| crystal | symmetry | system | functional | remark | substitution energy [eV] |
|---|---|---|---|---|---|
| Sr<sub>2</sub>KRbI<sub>6</sub> | R3 | Te incorporated on the I sublattice (TeI) (site 1 of 2), on 1 of 18 sublattice sites | DFT-PBEsol | - | 2.60 |
| HgCd<sub>3</sub>Se<sub>2</sub>Te<sub>2</sub> | Amm2 | P incorporated on the Te sublattice (PTe), on 1 of 8 sublattice sites | PET-OMat-S (machine-learned potential) | - | 1.09 |
| SrGe2 | Pnma | Ca substituting for Sr (9-fold site), 1 in 8 | DFT-r2SCAN | - | 0.20 |
| LiGeBiTe<sub>3</sub> | P3m1 | Pb incorporated on the Bi sublattice (PbBi), on 1 of 4 sublattice sites | DFT-HSE06 | doubtful: it includes the strain energy of another functional's geometry | 0.17 |
| Pd<sub>12</sub>Ca | P6/mmm | Ni incorporated on the Pd sublattice (NiPd) (10-fold site), on 1 of 36 sublattice sites | DFT-r2SCAN | - | -0.08 |
| beta-Ti3Au | Pm-3n | Na substituting for Au, 1 in 8 | r2SCAN+D3(BJ)+SOC | - | 5.19 |
| SnRh<sub>6</sub>Hf | P4/mmm | Pb incorporated on the Sn sublattice (PbSn), on 1 of 4 sublattice sites | DFT-HSE06 | - | 1.19 |
| kesterite copper zinc germanium sulfide | I-4 | Cd incorporated on the Ge sublattice (CdGe), on 1 of 4 sublattice sites | AM05 | doubtful: it includes the strain energy of another functional's geometry | 0.69 |
| Sn<sub>2</sub>Ca<sub>6</sub>NF | I4/mmm | As incorporated on the Sn sublattice (AsSn), on 1 of 6 sublattice sites | DFT-HSE06 | doubtful: it includes the strain energy of another functional's geometry | 0.19 |
| Ni<sub>3</sub>Mo | P6<sub>3</sub>/mmc | W incorporated on the Mo sublattice (WMo), on 1 of 6 sublattice sites | DFT-r2SCAN | - | -0.02 |
| TiNb<sub>3</sub>C<sub>2</sub>Ge<sub>2</sub> | P3m1 | Zr incorporated on the Ti sublattice (ZrTi), on 1 of 4 sublattice sites | DFT-PBEsol | - | 0.07 |
| CuCo<sub>3</sub>NbTa | Amm2 | W incorporated on the Ta sublattice (WTa), on 1 of 6 sublattice sites | PET-OMAD-S (machine-learned potential) | - | 0.65 |
| palladium silicide | Fm-3m | As incorporated on the Si sublattice (AsSi), on 1 of 8 sublattice sites | r2SCAN+SOC | - | 0.98 |
| C15 NbCr2 | Fd-3m | Sc substituting for Nb, 1 in 8 | rev-vdW-DF2 | doubtful: it includes the strain energy of another functional's geometry | 0.00 |
| InAl3PAs3 | P3m1 | S substituting for P (next to 3 Al and 1 In), 1 in 6 | DFT-r2SCAN | - | 0.66 |
| Sn<sub>3</sub>HfO<sub>8</sub> | Cm | Sb incorporated on the Sn sublattice (SbSn) (site 1 of 3), on 1 of 9 sublattice sites | DFT-HSE06 | - | 2.20 |
| TiNb5Al2C4 | P3m1 | Sn substituting for Nb (site 2 of 5), 1 in 20 | DFT-PBEsol | - | 3.94 |
| CuPdCa<sub>2</sub>P<sub>2</sub> | P-6m2 | Zr incorporated on the Ca sublattice (ZrCa), on 1 of 18 sublattice sites | DFT (LDA) | doubtful: it includes the strain energy of another functional's geometry | -0.06 |
| GeSb<sub>4</sub>S<sub>7</sub> | P-3m1 | Cu incorporated on the Ge sublattice (CuGe), on 1 of 4 sublattice sites | rev-vdW-DF2 | doubtful | 0.72 |
| In<sub>7</sub>PAsSb<sub>5</sub> | P1 | Se incorporated on the Sb sublattice (SeSb) (site 4 of 5), on 1 of 10 sublattice sites | optB88-vdW | doubtful: it includes the strain energy of another functional's geometry | -0.47 |
| Ni<sub>2</sub>ZrHfGe<sub>4</sub> | P4mm | Pt incorporated on the Ni sublattice (PtNi), on 1 of 8 sublattice sites | DFT (LDA) | doubtful: it includes the strain energy of another functional's geometry | -0.04 |
| delafossite CuLaO<sub>2</sub> | R-3m | Pd incorporated on the Cu sublattice (PdCu), on 1 of 8 sublattice sites | DFT-PBEsol | - | 1.54 |
| PtZrSe<sub>2</sub>Te<sub>2</sub> | P3m1 | P incorporated on the Se sublattice (PSe) (next to 3 Zr), on 1 of 8 sublattice sites | r2SCAN+rVV10 | doubtful: it includes the strain energy of another functional's geometry | 1.31 |
| Au4In7Bi | P-43m | Cd substituting for In (site 1 of 3), 1 in 14 | vdW-DF2 | doubtful: it includes the strain energy of another functional's geometry | -0.16 |
| LaPS | Pnma | Si incorporated on the P sublattice (SiP), on 1 of 8 sublattice sites | r2SCAN+D3(BJ)-ATM | - | 1.26 |
| CuRbO | I4/mmm | Cd incorporated on the Cu sublattice (CdCu), on 1 of 12 sublattice sites | SevenNet-0 (machine-learned potential) | - | 0.60 |
| In6PAsSb4 | P1 | Te substituting for Sb (site 3 of 4), 1 in 8 | DFT-r2SCAN | doubtful | 0.02 |
| tantalum disilicide | P3<sub>1</sub>12 | Rh incorporated on the Si sublattice (RhSi), on 1 of 18 sublattice sites | SevenNet-l3i5 (machine-learned potential) | - | 0.34 |
| CaB<sub>2</sub>GeO<sub>6</sub> | R-3 | Bi incorporated on the Ge sublattice (BiGe), on 1 of 4 sublattice sites | MS-PBEl | doubtful: it includes the strain energy of another functional's geometry | 3.32 |
| zinc blende aluminum nitride | - | Ag incorporated on the Al sublattice (AgAl), on 1 of 27 sublattice sites | DFT-r2SCAN | - | 8.04 |
| AlZrSr<sub>2</sub>O<sub>6</sub> | I4/mmm | S incorporated on the O sublattice (SO), on 1 of 18 sublattice sites | DFT-r2SCAN | doubtful | 3.71 |
| δ-Al<sub>3</sub>Pd<sub>2</sub> | P-3m1 | Pb incorporated on the Al sublattice (PbAl) (11-fold site), on 1 of 27 sublattice sites | rev-vdW-DF2 | doubtful: it includes the strain energy of another functional's geometry | 2.01 |